{"formula": "Y2NiIn", "sg": "#123", "xc": "PBEsol", "remark": "doubtful", "phonon-limited resistivity at 300 K [μΩ cm]": 26.9}
{"formula": "PtGeS2Se", "sg": "C2/m", "xc": "rVV10", "hole mass (harmonic mean over directions) [m_e]": 1.052}
{"formula": "BaSrSnTe3", "sg": "#12", "xc": "PBEsol", "formation energy [eV per atom]": -1.23}
{"formula": "In4RhCu", "sg": "#97", "xc": "PBEsol", "remark": "without LO-TO splitting", "highest zone-center phonon [cm⁻¹]": 215}
{"formula": "Be2CdZnSe4", "sg": "Amm2", "xc": "PBEsol", "static dielectric constant": 9.6}
{"formula": "SrMgGa3", "sg": "#119", "xc": "revTPSS", "computed band gap [eV]": 0.00}
{"formula": "WPt2Cu", "sg": "#123", "xc": "PET-OMAD-S (machine-learned potential)", "shear modulus (Hill average) [GPa]": 101.8, "Young's modulus (Hill average) [GPa]": 266.4, "elastic constant C11 [GPa]": 386.7, "elastic constant C12 [GPa]": 145.3, "elastic constant C13 [GPa]": 183.5, "elastic constant C33 [GPa]": 300.2}
{"formula": "BaLaH5", "sg": "C2/c", "xc": "PBEsol", "formation energy [eV per atom]": -0.48}
{"formula": "ZnHgTi2O6", "sg": "#146", "case": "uniaxial [0001] strain of +1.2%", "xc": "r²SCAN", "mean transverse strain [%]": -0.246}
{"formula": "SrAuCuGe2", "sg": "#119", "xc": "PBEsol", "volume [Å³ per atom]": 19.5}
{"formula": "CdCuOS", "sg": "#129", "case": "biaxially strained by +0.75% in the (100) plane", "xc": "HSE06", "density of states within about 0.2 eV of the Fermi level [states/eV per atom]": 0.157, "energy relative to the unstrained cell [meV/atom]": 0.545, "mean in-plane stress, positive in tension [GPa]": 0.504}
{"formula": "VNiGa", "sg": "#107", "case": "constrained to the VRuGa lattice", "xc": "r²SCAN", "resistivity times mean free path, ρλ (in the basal plane) [10⁻¹⁶ Ω m²]": 8.827, "resistivity times mean free path, ρλ (along c) [10⁻¹⁶ Ω m²]": 10.34}
{"formula": "B20 PtAl", "xc": "r²SCAN", "density of states within about 0.4 eV of the Fermi level [states/eV per atom]": 0.221}
{"formula": "Hf4CoAg", "sg": "#123", "xc": "WC", "density of states within about 0.2 eV of the Fermi level [states/eV per atom]": 0.616, "spin polarisation near the Fermi level [%]": -3.38, "largest spin moment on one atom [μB]": 0.697}
{"formula": "HgZn3Te4", "sg": "#215", "xc": "r²SCAN", "remark": "without LO-TO splitting", "highest zone-center phonon [cm⁻¹]": 173}
{"formula": "VF5", "sg": "#85", "case": "at 1.5 GPa", "xc": "evGW@r²SCAN", "computed smallest direct gap [eV]": 9.537}